Calculated properties

Compound, Space group, experimental value, Functional, Incompressibility [GPa]
Gd3TlO, Pm-3m, -, r²SCAN, 83
Mn4Fe3Al, Immm, -, r²SCAN, 111
Ni6AlSi, P4/mmm, -, r²SCAN, 220
YMn2B6, Immm, -, r²SCAN, 207
SmBi2O4Br, P4/mmm, -, r²SCAN, 72
Sc4Pt3Ga, R3m, -, r²SCAN, 127
Pt2Cd, Fd-3m, -, r²SCAN+rVV10, 186
Hg2CdTeSe2, Cmc2_1, -, r²SCAN+rVV10, 49
Hf8Zr7TcO32, P1, -, r²SCAN, 185
Ni6SnSi, P4/mmm, -, r²SCAN, 208
LaGeBi, Cmcm, -, r²SCAN, 62
sodium metasilicate (Na2SiO3), Cmc2_1, -, r²SCAN, 69
Sr3V5O12, Ia-3d, -, r²SCAN+U, 129
Pb2CdO2I2, C2/m, -, r²SCAN+rVV10, 33
Na3Sr2TaO6, Fddd, -, r²SCAN, 76
TiTaN, P-3m1, -, r²SCAN, 243
Ti11ReB24, R-3m, -, r²SCAN, 269
arsenic selenide (As2Se3), C2/m, "As2Se3 (amorphous): bulk modulus 14.038 GPa (298 K, isothermal, ultrasonic interferometry)", r²SCAN+rVV10, 28
NiAsO3, P-31m, -, r²SCAN+U+rVV10, 107
Hf8C3N4, C2/m, -, r²SCAN, 246
ecandrewsite (zinc metatitanate), -, -, r²SCAN+rVV10, 200
BaZn11, I4_1/amd, -, r²SCAN, 77
YCuSb2, P4/nmm, -, r²SCAN, 76
FeRh4Ge2, I4/mmm, -, r²SCAN, 205